DFT results

According to HSE06-D3(BJ)//r2SCAN+rVV10, the etch step (*O)3SiF + HF(g) + HF(g) → (*O)2SiF2 + *OH + HF(g) (HF breaking the Si-O back bond, with a second HF as the proton's relay) on α-quartz SiO2(10-10) with 7.6 vicinal silanols per nm² (1.31 nm² cell) (remark: not checked against measurements; the reference surface relaxed to a lower form) has an E_coads (both molecules before reaction, negative when bound) of -1.22 eV, an energy of reaction for infinitely separated reactants and products of 0.21 eV, a ΔE_rxn (separated reactants → separated products, best site found) of -0.27 eV and a reaction energy from separated reactants to adsorbed products of -0.03 eV.
At the HSE06-D3(BJ)//r2SCAN+rVV10 level, the etch step (*N)3Si(NH2) + HF(g) + NH3(g) → (*N)3SiF + NH3(g) + NH3(g) (HF replacing NH2, with NH3 as the proton's relay) on NH₂/NH-terminated a-Si₃N₄ (4.3 NH₂ nm⁻², 4.3 NH nm⁻²) (reacting Si initially has N nearest neighbors at 1.73, 1.73, 1.79 and 1.79 Å and loses its bond to the one at 1.73 Å, 1.16 nm² cell) (remark: not checked against measurements; a proton is already shared or passed in the adsorbed state; one patch of a glass that a learned potential made; one site of one small amorphous model; the surface is metastable, as it has a lower form) shows an E_coads (both molecules before reaction, negative when bound) of -1.47 eV.
According to HSE06-D3(BJ)//r2SCAN+rVV10 with a ωB97M-V cluster correction, the etch step (*Ge)2Ge(OH)2 + H2O(g) + NH3(g) → (*Ge)Ge(OH)3 + *GeH + NH3(g) (H2O breaking the Ge-Ge back bond, with NH3 as the proton's relay; once the site has reacted with 1 H2O) on Ge(111):H (1 H per top Ge) (1.25 nm² slab model) (remark: not checked against measurements) has an E_coads (both molecules before reaction, negative when bound) of -0.90 eV, an energy of reaction for infinitely separated reactants and products of 0.14 eV, a reaction energy from separated reactants to adsorbed products of -0.04 eV and a desorption energy E_des of the volatile product of 0.18 eV.